* HfLi2Cs2Se4 (C222, No. 21), neutral O_i center, 36 atoms per supercell: HSE06+SOC calculated widest gap in the density of states around EF 3.502 eV, calculated energy separation between the highest filled and lowest empty states 3.502 eV
* BeSe, sheet: r2SCAN meta-GGA lattice parameter a 3.653 Å, out-of-plane distance between the outermost atoms 3.032 Å